At the HSE06 (partly with r²SCAN force constants) + T-matrix and Boltzmann transport level, Ba on Al's site in wurtzite AlN [P63mc] (charge -1, no free-carrier scattering, 1e20 defects/cm³, averaged over directions) (remark: the same calculation in r2SCAN missed its lab check on dopants that give free carriers; the defect's scattering is probably a little low; from a small supercell, whose images affect the defect strongly) shows a lattice thermal conductivity reduction at room temperature of 71 % and a defect contribution to the thermal resistivity at room temperature of 7.1 m K/kW.

According to HSE06 (partly with r²SCAN force constants) + T-matrix and Boltzmann transport, a vanadium-on-hafnium substitution in monoclinic HfO$_{2}$ [No. 14] (charge +1, no free-carrier scattering, 1e20 defects/cm³, averaged over directions) (remark: the same calculation in r2SCAN missed its lab check on dopants that give free carriers; the defect's scattering is probably a little low; the host's anharmonic force constants fit less well than usual) has a lattice thermal conductivity reduction at room temperature of 26 % and a defect contribution to the thermal resistivity at room temperature of 27 m K/kW.

According to PBEsol (partly with r²SCAN force constants) + T-matrix and Boltzmann transport, an As$_{\mathrm{In}}$ center in GaInZnO$_{4}$ [No. 160] (ordered model, charge +2, no free-carrier scattering, 1e20 defects/cm³, averaged over directions) (remark: the same calculation in r2SCAN missed its lab check on dopants that give free carriers; the defect's scattering is probably a little low; the real, disordered material conducts heat much less well; probably a little high, from the phonon mesh) has a lattice thermal conductivity reduction at room temperature of 13 % and a defect contribution to the thermal resistivity at room temperature of 6.7 m K/kW.

At the HSE06 (partly with r²SCAN force constants) + T-matrix and Boltzmann transport level, H on P's site in zinc-blende GaP [F-43m] (neutral, H relaxed off the site, like an interstitial beside a vacancy, 1e20 defects/cm³) (remark: the same calculation in r2SCAN missed its lab check) shows a lattice thermal conductivity reduction at room temperature of 71 % and a defect contribution to the thermal resistivity at room temperature of 22 m K/kW.

According to HSE06 (partly with r²SCAN force constants) + T-matrix and Boltzmann transport, a Cr$_{\mathrm{Si}}$ center in β-Si$_{3}$N$_{4}$ (neutral, 2 unpaired electrons, 1e20 defects/cm³, averaged over directions) (remark: the same calculation in r2SCAN missed its lab check; leaves out scattering by the defect's spin or reorientation; this method makes the pure crystal's conductivity far too high; a defect's relative effect may be much too large) has a lattice thermal conductivity reduction at room temperature of 47 %.

At the HSE06 (partly with r²SCAN force constants) + T-matrix and Boltzmann transport level, B on As's site in zinc-blende InAs [F-43m] (charge -2, no free-carrier scattering, 1e20 defects/cm³) (remark: the same calculation in r2SCAN missed its lab check on dopants that give free carriers; the defect's scattering is probably a little low) shows a lattice thermal conductivity reduction at room temperature of 24 % and a defect contribution to the thermal resistivity at room temperature of 12 m K/kW.

According to HSE06 (partly with r²SCAN force constants) + T-matrix and Boltzmann transport, a Bi$_{\mathrm{Zn}}$ center in wurtzite ZnO [No. 186] (charge +1, no free-carrier scattering, 1e20 defects/cm³, averaged over directions) (remark: the same calculation in r2SCAN missed its lab check on dopants that give free carriers; the defect's scattering is probably a little low) has a lattice thermal conductivity reduction at room temperature of 55 % and a defect contribution to the thermal resistivity at room temperature of 22 m K/kW.

At the PBEsol (partly with r²SCAN force constants) + T-matrix and Boltzmann transport level, the oxygen monovacancy (V_O) in beta-Ga$_{2}$O$_{3}$ [No. 12] (fourfold O site, charge +2, no free-carrier scattering, 1e20 defects/cm³, averaged over directions) (remark: the same calculation in r2SCAN missed its lab check on dopants that give free carriers; the defect's scattering is probably a little low; probably a little high, from the phonon mesh; a lower structure may have been missed; this charge state may not be the stable one) shows a lattice thermal conductivity reduction at room temperature of 18 % and a defect contribution to the thermal resistivity at room temperature of 13 m K/kW.

According to HSE06 (partly with r²SCAN force constants) + T-matrix and Boltzmann transport, a P$_{\mathrm{Sn}}$ center in tetragonal rutile SnO$_{2}$ (charge +1, no free-carrier scattering, 1e20 defects/cm³, averaged over directions) (remark: the same calculation in r2SCAN missed its lab check on dopants that give free carriers; the defect's scattering is probably a little low) has a lattice thermal conductivity reduction at room temperature of 24 % and a defect contribution to the thermal resistivity at room temperature of 6.6 m K/kW.

At the HSE06 (partly with r²SCAN force constants) + T-matrix and Boltzmann transport level, a Sb$_{\mathrm{Al}}$ center in cubic AlP (charge +2, no free-carrier scattering, 1e20 defects/cm³) (remark: the same calculation in r2SCAN missed its lab check on dopants that give free carriers; the defect's scattering is probably a little low) shows a lattice thermal conductivity reduction at room temperature of 59 % and a defect contribution to the thermal resistivity at room temperature of 14 m K/kW.

According to HSE06 (partly with r²SCAN force constants) + T-matrix and Boltzmann transport, a Mo$_{\mathrm{C}}$ center in 4H-SiC [No. 186] (4H polytype, hexagonal (h) C site, neutral, Mo relaxed off the site, like an interstitial beside a vacancy, 1e20 defects/cm³, averaged over directions) (remark: the same calculation in r2SCAN missed its lab check; from a small supercell, whose images affect the defect strongly) has a lattice thermal conductivity reduction at room temperature of 69 % and a defect contribution to the thermal resistivity at room temperature of 4.8 m K/kW.

At the PBEsol (partly with r²SCAN force constants) + T-matrix and Boltzmann transport level, Zn on Ga's site in wurtzite GaN [P63mc] (charge -1, no free-carrier scattering, 1e20 defects/cm³, averaged over directions) (remark: the same calculation in r2SCAN missed its lab check on dopants that give free carriers; the defect's scattering is probably a little low) shows a lattice thermal conductivity reduction at room temperature of 21 % and a defect contribution to the thermal resistivity at room temperature of 1.2 m K/kW.

According to PBEsol (partly with r²SCAN force constants) + T-matrix and Boltzmann transport, an Ag$_{\mathrm{Si}}$ center in diamond cubic Si (charge +1, no free-carrier scattering, 1e20 defects/cm³) (remark: the same calculation in r2SCAN missed its lab check on dopants that give free carriers; may not be converged in the phonon mesh; rough, as its electronic state depends on the k-points; the force constants are rough; sensitive to a small gap between the defect's levels) has a lattice thermal conductivity reduction at room temperature of 73 % and a defect contribution to the thermal resistivity at room temperature of 20 m K/kW.

According to HSE06 (partly with r²SCAN force constants) + T-matrix and Boltzmann transport, a B$_{\mathrm{i}}$ center in zinc-blende InP (charge +1, no free-carrier scattering, 1e20 defects/cm³) (remark: the same calculation in r2SCAN missed its lab check on dopants that give free carriers; the defect's scattering is probably a little low) has a lattice thermal conductivity reduction at room temperature of 69 % and a defect contribution to the thermal resistivity at room temperature of 31 m K/kW.

At the PBEsol (partly with r²SCAN force constants) + T-matrix and Boltzmann transport level, a Sb$_{\mathrm{Ge}}$ center in alpha-Ge (charge +1, no free-carrier scattering, 1e20 defects/cm³) (remark: the same calculation in r2SCAN missed its lab check on dopants that give free carriers; the host's gap nearly or wholly closes in this functional) shows a lattice thermal conductivity reduction at room temperature of 17 % and a defect contribution to the thermal resistivity at room temperature of 4.0 m K/kW.

According to r²SCAN + T-matrix and Boltzmann transport, a N$_{\mathrm{As}}$ center in zinc-blende AlAs (neutral, 1e20 defects/cm³) (remark: this method missed its lab check) has a lattice thermal conductivity reduction at room temperature of 53 % and a defect contribution to the thermal resistivity at room temperature of 11 m K/kW.